Pd5SnTe2 [I4/mmm, No. 139] by r²SCAN+rVV10 → shear modulus 36.6 GPa, Young's modulus 89.6 GPa, Poisson ratio 0.22, density 9.51 g/cm³, hydrostatic bulk modulus 50.2 GPa, universal anisotropy index 0.56